DFT results

formula & space group & case & theory & remark & CBM depth below vacuum [eV] \\
\hline
monoclinic zirconium disulfide (ZrS2) & P2_1/c, No. 14 & (0 0 1)-oriented surface, 9.3 Å slab & DFT (PBEsol) & - & 4.35 \\
AuBr & P42/ncm & sheet, 5 layers & rSCAN & - & 3.77 \\
BaSrO2 & P4/mmm & (110) surface, 10.9 Å film & PBE+rVV10L & - & 1.29 \\
HfZrS4 & P21/c & (010) surface, 9.4 Å film & HSE06@PBE & - & 5.11 \\
orthorhombic aluminum tantalate (AlTaO4) & Pbcn, No. 60 & (0 1 0)-oriented surface, 17.1 Å slab & DFT (PBE) & - & 3.68 \\
Bi2Sb2SeTe5 & - & neutral Se-on-Te antisite defect (next to 1 Bi and 2 Sb) in a sheet, periodic cell with 20 atoms & PW91 & doubtful & 4.63 \\
(0 1 0)-oriented monoclinic CdHg2Zn3Se6 surface & Cm, No. 8 & 19.0 Å slab & DFT (PBE) & - & 4.81 \\
InSbSeSTe & - & sheet & r2SCAN meta-GGA & doubtful & 5.09 \\